DFT results

formula; space group; system; functional; remark; surface formation energy [J m⁻²]
BeGa2Te4 (beryllium gallium telluride); No. 82; (1 1 0) face; r2SCAN+rVV10; may be polar; 0.58
Lu2CuAl3; R-3m; (11-20) surface; r2SCAN meta-GGA; -; 1.65
As4In4Te5Zn5; No. 44; (0 1 0) face; r2SCAN+rVV10; -; 0.42
Cd2Al2O5; Cc; (301) surface; r2SCAN meta-GGA; -; 1.26
YPt2B; P6222; (10-11) surface; r2SCAN meta-GGA; -; 1.84
CsLaIr4Si4 (cesium lanthanum iridium silicide); No. 129; (0 0 1) face; r2SCAN meta-GGA; -; 0.35
ZrWGe4 (zirconium tungsten germanide); No. 181; (11-20) face; r2SCAN meta-GGA; -; 1.36
Ti3SnO8; P2; (10-1) surface; r2SCAN meta-GGA; -; 1.36
SrCaHf2O6; P42mc; (001) surface; r2SCAN+rVV10; may be polar; 1.67
Ge4SiSn; No. 86; (1 0 1) face; r2SCAN+rVV10; -; 0.99
MgRe2N4 (magnesium rhenium nitride); No. 58; (4 0 1) face; r2SCAN meta-GGA; -; 2.18
HfF4; R3m; (10-11) surface; r2SCAN+rVV10; -; 0.59
Cu3S2; P-421m; (001) surface; r2SCAN meta-GGA; -; 0.53
Ga2AlN3 (gallium aluminum nitride); No. 119; (1 1 6) face; r2SCAN meta-GGA; -; 2.19
Rb2Na; P63/mmc; (11-22) surface; r2SCAN+rVV10; perhaps lowered by a distortion; 0.09
In2SeTe; No. 160; (01-18) face; r2SCAN meta-GGA; may be polar; 0.32
Al3CuGe6Li2N12; No. 7; (0 1 0) face; r2SCAN meta-GGA; -; 1.80
LiAuAl; F-43m; (331) surface; r2SCAN meta-GGA; -; 0.64
Y2MgCu2; P4/mbm; (211) surface; r2SCAN meta-GGA; -; 1.15
NiGa16Sn7O40; Pmm2; (101) surface, no spin; r2SCAN meta-GGA; -; 1.05
La8O32PTa7; No. 1; (1 1 1) face; r2SCAN meta-GGA; -; 0.91
Ba16TiOsW6O40; P1; (110) surface; r2SCAN meta-GGA; -; 0.60
Ag8HfHg3Se8Sn3TcTe8; No. 5; (0 2 1) face; r2SCAN+rVV10; perhaps lowered by a distortion; 0.42
Mg2Pt4As (magnesium platinum arsenide); No. 123; (0 0 1) face, terminated at a different atomic plane; r2SCAN meta-GGA; -; 0.95
W7Mo intermetallic; No. 166; (12-32) face; r2SCAN meta-GGA; -; 3.64
LiSiB; P-6m2; (0001) surface; r2SCAN meta-GGA; -; 0.65
La5Sc intermetallic; No. 63; (0 3 1) face; DFT-LDA; -; 0.96
Y4Cu33 intermetallic; No. 164; (10-10) face; r2SCAN meta-GGA; -; 1.56
CaCu2Sn intermetallic; No. 225; (1 1 1) face; r2SCAN meta-GGA; -; 0.74
cubic gallium antimonide; -; (3 1 1) face; r2SCAN+rVV10; -; 0.76
Hf2Hg3N (hafnium mercury nitride); No. 164; (0001) face; r2SCAN meta-GGA; -; 0.49
calcium manganite; No. 62; (1 0 0) face; r2SCAN meta-GGA; -; 1.36